Calculated properties

Na3AuIn2 [Fd-3m], neutral In vacancy, 24-atom cell | DFT (PBEsol) | electronic density of states near the Fermi level (within about 0.4 eV) 0.379 states/eV per atom
intermetallic YRh4Ga2Al(10-10) slab [R-3m, #166], 5.0 Å thick | DFT (PBEsol) | WF 4.02 eV
diniobium carbide (Nb2C) [P-3m1, #164], (11-20)-oriented surface, 7.8 Å thick | BLYP (remark: doubtful: it includes the strain energy of another functional's geometry) | surface energy per unit area 2.30 J m-2
cubic rubidium hexafluorotitanate, neutral vacant titanium site, simulation box of 36 atoms | HSE06 hybrid DFT (remark: doubtful) | calculated maximum gap around the Fermi energy 2.341 eV
ordered Ta1.5Nb0.5NiSi2 [Cm, #8] | DFT (PBEsol) | mean atomic volume 13.9 Å³/atom
Nb2F5 (niobium fluoride) [Im-3m, #229], neutral vacant fluorine site (site 2 of 2), simulation box of 42 atoms | r2SCAN meta-GGA (remark: doubtful: the average over energy may be far from the value at the Fermi level itself, and can even change the other way) | electronic density of states near the Fermi level (within about 0.4 eV) 0.164 states/eV per atom
intermetallic MnRuNiAl(110) slab [F-43m, #216], 4.1 Å thick | DFT (PBEsol) | WF 4.72 eV
Ba2NH [R3m], neutral H interstitial, 28-atom cell | DD-PBE0 | calculated HOMO-LUMO gap 0.000 eV
TiSi3TaC5 [P3m1, #156], boron-on-carbon substitution (site 2 of 5), 1 out of 20 | r2SCAN+D3(BJ)+SOC | substitution energy 1.53 eV
Ti2Rh5Si (titanium rhodium silicide) [Pbam, #55] | OFR2 | electronic density of states near the Fermi level (within about 0.4 eV) 0.413 states/eV per atom
TaIrGe (tantalum iridium germanide) [Pnma, #62] | BLYP | electronic density of states near the Fermi level (within about 0.4 eV) 0.380 states/eV per atom
ordered SnS1.5Te0.5 [Pmc2_1, #26] | r2SCAN+D3(BJ) | electronic density of states near the Fermi level (within about 0.4 eV) 0.103 states/eV per atom